formula, space group, system, functional, result
tetragonal Zr₂Ir, "I4/mcm, #140", -, PET-OMat-S (machine-learned potential), lowest zone-center optical phonon frequency (negative if imaginary) 91.05 1/cm
LaSiAl3, I4mm, on the lattice of LaGaAl3, r2SCAN, (ρλ)_c 12.62 10⁻¹⁶ Ω m²